crystal & space group & case & method & result \\
\hline
Ta8Pt & I4/mmm, tetragonal & neutral Pt-on-Ta antisite defect (8-fold site), 27-atom cell & rev-vdW-DF2 & N(E) within ~0.4 eV of EF 0.850 states/eV per atom \\
BaAu4Bi & F-43m, cubic & Ga at the Au position, 1 in 16 & DFT-PBEsol & N(E) within ~0.4 eV of EF 0.268 states/eV per atom \\
Ba3Ga2Si2 & Immm, orthorhombic & neutral vacant Ga site, 35-atom cell & DFT-r2SCAN & N(E) within ~0.4 eV of EF 0.453 states/eV per atom \\
FeIr6Pt & P4/mmm, tetragonal & neutral vacant Pt site, 32-atom cell & DFT-r2SCAN & N(E) within ~0.4 eV of EF 1.059 states/eV per atom; spin polarization near the Fermi level 11.12 %; maximum site-projected spin moment 3.316 μ_B \\
Sc3Pd12Sn & P4/mmm, tetragonal & neutral vacant Sc site (site 2 of 2), 32-atom cell & r²SCAN+D3(BJ)-ATM & N(E) within ~0.4 eV of EF 0.671 states/eV per atom \\
Zr3Ta4C7 & P1, triclinic & - & DFT-r2SCAN & N(E) within ~0.4 eV of EF 0.258 states/eV per atom \\
La2AuCu2 & P4/mbm & - & HSE03 & N(E) within ~0.4 eV of EF 0.665 states/eV per atom \\
Rh6In3B2Sn2 & P-62m & neutral Sn-on-In antisite, 26-atom cell & optB88-vdW & N(E) within ~0.4 eV of EF 0.327 states/eV per atom \\
Sc2NiZn3 & R-3m & neutral Sc-on-Ni antisite, 24-atom cell & DFT-PBEsol & N(E) within ~0.4 eV of EF 0.828 states/eV per atom \\
C15 TiCo2 & Fd-3m & Mg substituting for Ti, 1 in 8 & DFT-PBEsol & N(E) within ~0.4 eV of EF 1.375 states/eV per atom \\
Mg3La4Y & P4/mmm & Lu substituting for Y, 1 in 4 & AM05 & N(E) within ~0.4 eV of EF 1.201 states/eV per atom \\
MoPt4 & C2/m & Zn substituting for Pt, 1 in 24 & DFT-HSE06 & N(E) within ~0.4 eV of EF 0.554 states/eV per atom \\
Hf2TaS2Se4 & P3m1 & neutral Ta vacancy, 36-atom cell & rev-vdW-DF2 & N(E) within ~0.4 eV of EF 0.212 states/eV per atom \\
ScZn2 & P63/mmc, hexagonal & Cd at the Zn position (6-fold site), 1 in 24 & HISS & N(E) within ~0.4 eV of EF 0.505 states/eV per atom \\
Cu2HgGeSe3Te & Cm, monoclinic & Si at the Ge position, 1 in 4 & HSE12s & N(E) within ~0.4 eV of EF 0.013 states/eV per atom \\
Sc4AgZn & P4/mmm & Al substituting for Zn, 1 in 4 & DFT-PBEsol & N(E) within ~0.4 eV of EF 1.347 states/eV per atom \\
HfIrGe & P63mc & neutral Ir vacancy, 36-atom cell & DFT-HSE06 & N(E) within ~0.4 eV of EF 0.408 states/eV per atom \\
Y10In3Sn3 & P-62m, hexagonal & Bi at the Sn position, 1 in 6 & r²SCAN+SOC & N(E) within ~0.4 eV of EF 0.697 states/eV per atom \\
Ga2SnBi2 & I4/mmm, tetragonal & Sb at the Bi position, 1 in 10 & MS-PBEl & N(E) within ~0.4 eV of EF 0.515 states/eV per atom \\
Y3Cu2Ga9 & C2/m, monoclinic & neutral vacant Cu site, 28-atom cell & DFT-PBEsol & N(E) within ~0.4 eV of EF 0.355 states/eV per atom \\
Y2Pt4NiGa3 & C222, orthorhombic & Al at the Ga position (8-fold site), 1 in 9 & r²SCAN+SOC & N(E) within ~0.4 eV of EF 0.518 states/eV per atom \\
BaPtSnGe2 & I4mm, tetragonal & neutral O in an interstitial position, 25-atom cell & DFT-PBEsol & N(E) within ~0.4 eV of EF 0.344 states/eV per atom \\
HgGeSe & P3m1 & - & DFT-PBEsol & N(E) within ~0.4 eV of EF 0.241 states/eV per atom \\
Ag3In & P63/mmc, hexagonal & Zn at the In position, 1 in 6 & r²SCAN+SOC & N(E) within ~0.4 eV of EF 0.300 states/eV per atom \\